Simulation summary

Q: What does HSE06 give for Zn at the Mg position in Mg2HfPd9 [P4/mmm] (site fraction 1/4)?
A: The substitution energy E_sub is 0.67 eV.

Q: What does PBEsol give for a neutral Sb vacancy (site 4 of 6) in InGa7Sb8 [Pmm2] (32-atom cell)?
A: The mean outward relaxation of the nearest neighbours around the defect is -0.563 Å and the largest displacement of a host atom is 0.614 Å.

Q: What does r²SCAN give for La2Ga2Sn [P4/mbm]?
A: The a is 7.507 Å and the c-axis length is 4.689 Å.

Q: What does PBEsol give for the (11-20) surface of HfTa2NbC4 [R3m] (7.9 Å film)?
A: The density of states N(E) averaged over approximately EF ± 0.2 eV is 0.348 states/eV per atom.